Simulation summary

Task: estimate the scalar-relativistic MP2 result for an isolated pair of neutral Cu and Ba atoms (lowest electronic state found, classical scattering by the repulsive part of the potential, by centre-of-mass energy) (remark: not checked against measurements; less sure, as one determinant describes the pair poorly).
Answer: momentum-transfer cross section (at 100 eV) 4.39 Å², momentum-transfer cross section (at 300 eV) 2.81 Å², momentum-transfer cross section (at 1000 eV) 1.60 Å² and momentum-transfer cross section (at 3000 eV) 0.847 Å²

Q: What does r²SCAN+rVV10 give for one H2O molecule in low-density amorphous SiO2 (most stable site in a single supercell, center 2.99 Å from the nearest unperturbed host atom, shortest guest–host distance d(H–O) = 2.39 Å) (remark: not checked against measurements; the glass is a bond-switching model)?
A: The solution energy (from the free gas, negative if bound) is -0.55 eV and the zero-point correction to the solution energy is 0.07 eV.

Task: estimate the DFT-HSE06 result for V_Si–H_i in beta-silicon nitride (ground-state configuration in each charge state) (remark: not checked against measurements).
Answer: relaxation volume (charge -3, Fermi level at the valence band top) 5.1 Å³, relaxation volume (charge -3, Fermi level at the conduction band bottom) -1.5 Å³, slope of the formation energy with tensile biaxial strain in the (001) plane (charge -3, Fermi level at the valence band top) -70 meV/%, slope of the formation energy with tensile strain under uniaxial stress along [100] (charge -3, Fermi level at the valence band top, minimum over orientations) -45 meV/% and slope of the formation energy with tensile strain under uniaxial stress along [100] (charge -3, Fermi level at the valence band top, maximum over orientations) 30 meV/%

Task: estimate the detailed balance with unit sticking on r²SCAN+rVV10//rev-vdW-DF2 result for CH3C(CH3)O on N/Ti-terminated TiN(100) (remark: the same calculation in rev-vdW-DF2 missed its lab check on binding energies).
Answer: log10 of the desorption rate constant in s⁻¹ (200 °C) 4.9, log10 of the desorption rate constant in s⁻¹ (300 °C) 7.2 and log10 of the desorption rate constant in s⁻¹ (400 °C) 8.8

Q: What does rev-vdW-DF2 give for Si2Cl6(ads) on TiSi(210) (Si-term., b < c < a)?
A: The shortest bond from adsorbate Cl to surface Ti is 2.63 Å, the longest Cl-Si bond length within the adsorbate is 2.11 Å and the Si-Si bond length within the adsorbate is 2.37 Å.

Task: estimate the DFT-HSE06 result for Si_Al–Si_Al in wurtzite aluminum nitride (ground-state configuration in each charge state) (remark: the pair may not be bound; not checked against measurements).
Answer: change in formation energy at a hydrostatic volume change of -1.5% (charge +2, Fermi level at the valence band top) -122 meV, change in formation energy at a hydrostatic volume change of +1.5% (charge +2, Fermi level at the valence band top) 121 meV, change in formation energy at -2% biaxial strain in the (001) plane (charge +2, Fermi level at the valence band top) -609 meV, change in formation energy at +2% biaxial strain in the (001) plane (charge +2, Fermi level at the valence band top) 620 meV, change in formation energy at -1% strain under uniaxial stress along [100] in the most favourable orientation (charge +2, Fermi level at the valence band top) -118 meV and change in formation energy at +1% strain under uniaxial stress along [100] in the most favourable orientation (charge +2, Fermi level at the valence band top) 115 meV

Q: What does one-shot HSE06 on r²SCAN+rVV10 orbitals and geometries give for a free-standing (011) film of 3 cation layers cut from polar orthorhombic (Pca21) HfO2 (polar axis c, bare, faces named by its polarization as cut) (remark: not checked against measurements; the film left that phase as it relaxed, and what it became depends on the search)?
A: The excess energy per surface area (mean of both faces, relative to the crystal) is 1.410 J/m² and the energy relative to the bulk monoclinic (P21/c) phase is 1161.6 meV per cation.

Task: estimate the ωB97M-V//ωB97X-D3(BJ) result for gaseous TaCl2Br⁻ (quartet, anion of: bromodichlorotantalum).
Answer: electronic energy of the doublet relative to the quartet 0.15 eV

Task: estimate the HSE06 on r²SCAN geometries result for the recoil ejection of Br from the surface of Si(100)-(2×1), with one H on each dimer atom, then modified (H replaced by Br: 0.8 per nm²) (kick along the outward normal to the Br atom, which has 1 Br-Si bond to the surface and is outermost, 1.18 nm² cell at 0 K) (remark: the same calculation in r2SCAN missed its lab check on differences between elements' cohesive energies).
Answer: frozen-atom removal energy (to take neutral Br far away with every atom frozen) 3.62 eV

Task: estimate the PBEsol + Landauer transport result for interstitial C at the Σ3 (111)[1-10] symmetric tilt grain boundary in CsCl-type NiAl (solute coverage of 3.52 nm⁻²) (remark: the same calculation in r2SCAN missed its lab check on pure metals' clean boundaries; may not be converged).
Answer: specific resistance added to the clean boundary's 0.082 fΩ m², specific resistance 0.761 fΩ m², mean electron reflection probability 45.2 % and Landauer conductance per area 0.5936 ×10¹⁵ S/m²

Task: estimate the r²SCAN-D4/SMD//B3LYP-D4 with no outer waters result for the conversion of singlet octahedral [Ga(OH)2(H2O)4]⁺ to singlet trigonal bipyramidal [Ga(OH)2(H2O)3]⁺ in aqueous solution (atom balance closed with H2O(liq)) (remark: not checked against measurements).
Answer: standard Gibbs energy change at 25 °C 3.0 kJ/mol

Task: estimate the optB88-vdW//rev-vdW-DF2 result for the reaction SiH2* → SiH* + H* on Ru(0001) (remark: the same calculation in rev-vdW-DF2 missed its lab check).
Answer: activation barrier from the adsorbed reactant 0.02 eV